Simulation summary

formula & space group & system & expt. & functional & remark & result \\
\hline
Sn$_{6}$AuPd$_{8}$ & R$\bar{3}$, no. 148 & neutral interstitial Pd ($\mathrm{Pd_{i}}$), 30-atom supercell, elemental reference states & - & MACE-MPA-0 (machine-learned potential) & - & formation energy -0.79 eV \\
In$_{2}$Pd$_{4}$ZrHf & P$\bar{6}$m2, no. 187 & neutral In antisite on the Pd site ($\mathrm{In_{Pd}}$) (next to 3 Hf, 3 In, 4 Pd and 1 Zr), calculated in a cell of 32 atoms & - & HSE06 & - & density of states within about 0.4 eV of the Fermi level 0.405 states/eV per atom \\
Sc$_{3}$Si$_{5}$ & P$\bar{6}$2m, no. 189 & - & Sc3Si5 (AlB2 type, P6/mmm): formation enthalpy = -569 kJ/mol (298 K) & PET-OMAD-S (machine-learned potential) & - & formation energy -0.72 eV per atom \\
AlCr$_{2}$ScO$_{6}$ & R3, no. 146 & neutral interstitial Sc ($\mathrm{Sc_{i}}$), 40-atom supercell, elemental reference states & - & PBEsol & - & formation energy 1.35 eV \\
CrW$_{8}$ & I4/mmm, no. 139 & neutral Cr antisite on the W site ($\mathrm{Cr_{W}}$) (14-fold site), supercell size: 27 atoms, chemical potential limit: W-rich & - & PBEsol & - & formation energy 0.04 eV \\
AlZn$_{3}$Sc$_{2}$ & P6$_{3}$/mmc, no. 194 & (10$\bar{1}$0) face, slab thickness = 13.6 Å & - & HSE06 & - & density of states within about 0.2 eV of the Fermi level 0.641 states/eV per atom \\
GaBiSe$_{3}$ & P2$_{1}$/m, no. 11 & - & - & LDA & - & computed smallest direct gap 0.384 eV \\
hexagonal tungsten disilicide & P6$_{2}$22, no. 180 & substitutional Rh on the W site ($\mathrm{Rh_{W}}$), 1 of 9 replaced & - & HSE06 & - & substitution energy 0.83 eV \\
Sc$_{8}$C$_{5}$ & C2/m, no. 12 & neutral Sc-site vacancy ($\mathrm{V_{Sc}}$) (site 3 of 3), supercell size: 26 atoms, chemical potential limit: Sc-rich & - & PBEsol & - & formation energy 4.42 eV \\
Sn$_{3}$Co$_{2}$Fe$_{2}$Cu$_{2}$Ge & Pmm2, no. 25 & - & - & AM05 & - & magnetic moment 0.24 μB per atom \\
Nb$_{4}$Ta$_{3}$ & I4/mmm, no. 139 & (110) face, slab thickness = 4.6 Å & - & r2SCAN+SOC & - & work function 4.51 eV \\
ZnAuHf$_{4}$C$_{2}$ & P$\bar{6}$m2, no. 187 & neutral Zn-site vacancy ($\mathrm{V_{Zn}}$), 32-atom supercell, elemental reference states & - & PET-OMAD-S (machine-learned potential) & - & formation energy 1.57 eV \\
RhB & P63/mmc & (10-10) surface, 11.6 Å film & - & LDA & - & work function 4.75 eV \\
Al$_{4}$FeMn$_{3}$ & P4/mmm, no. 123 & substitutional Co on the Fe site ($\mathrm{Co_{Fe}}$), 1 of 4 replaced & - & r²SCAN & doubtful: the cell isn't fully relaxed & density of states within about 0.4 eV of the Fermi level 0.523 states/eV per atom; spin polarisation near the Fermi level -36.82 %; net spin moment of the cell 34.54 μB; largest spin moment on one atom 2.936 μB \\
Ru3Co4Cu & Cm & - & - & HSE06 & - & density of states within about 0.4 eV of the Fermi level 0.495 states/eV per atom; spin polarisation near the Fermi level -20.30 %; largest spin moment on one atom 2.148 μB \\
Cd2ZnSe3 & P31m & (10-10) surface, 18.8 Å film & - & r²SCAN & - & electron affinity 4.33 eV \\